## cubic Cu₉S₈ in Fm-3m, No. 225
r²SCAN results
imaginary part of the dielectric constant due to interband transitions at 0.5 eV: 70
imaginary part of the dielectric constant due to interband transitions at 0.75 eV: 22
imaginary part of the dielectric constant due to interband transitions at 1 eV: 6.5
imaginary part of the dielectric constant due to interband transitions at 1.25 eV: 2.2
imaginary part of the dielectric constant due to interband transitions at 1.5 eV: 1.6
imaginary part of the dielectric constant due to interband transitions at 2 eV: 2.4